Simulation summary

originally adsorbate-free Si(111) in the (2×2) adatom/rest-atom reconstruction, with 11.7 Cl nm⁻² added by adsorption, 1.53 nm^2 surface supercell
functional: r2SCAN+rVV10
remark: a rebuilt layer, which a real surface needn't reach; from a provisional projection
mean ICOHP of the intact back bonds to Si before the modification (surface Si bonded to 1 Cl of the added atoms): -5.17 eV
mean ICOHP of the intact back bonds to Si after the modification (surface Si bonded to 1 Cl of the added atoms): -5.53 eV